Computed values

1. ZrMnSi2 (space group Immm), V_Si^{0} center, silicon-rich environment, lattice site 4f at (x, y, z) = (0.26, 0.5, 0): r2SCAN ΔE_f 2.1 eV
2. Th8Tc3Te4S (space group R-3m): r2SCAN+rVV10 formation energy from the elements -0.9 eV per atom
3. Sc4As3Se (space group Cmmm), (010) surface, ending in Sc2As2 over Sc2AsSe: r2SCAN WF 3.8 eV
4. YTi2Ga4 (space group I4/mmm), V_Ga^{0} center, Ga-rich conditions: r2SCAN unrelaxed E_form 2.29 eV, Δμ_tot 0.0 μB
5. Na4CdU3N8 (space group R-3m), Eu_Na center, 3a position, fractional coordinates 0, 0, 0, equilibrated with the crystal's decomposition phases: r2SCAN with HSE06 band edges (remark: further charges may be stable) E_form at the VBM (q = +2) -2.18 eV, E_form at the VBM (q = +1) -1.21 eV, E_form at the VBM (q = 0) 0.14 eV
6. strontium indate (SrIn2O4) (space group Pnma), In_i center, at the chemical potential limit most favorable to the defect: r2SCAN with HSE06 band edges (remark: further charges may be stable) E_form at the VBM (q = +3) -2.55 eV, E_form at the VBM (q = +1) 2.81 eV
7. Ba2La2ZnW2O12(10-17) slab (space group R-3), O-terminated, with O, O and O beneath, from the bulk band edges: HSE06 CBM depth below vacuum 2.6 eV
8. wurtzite beryllium oxide, Li_Be center: r2SCAN ε(+/0) − E_v -0.18 eV, ε(0/-) − E_v 0.36 eV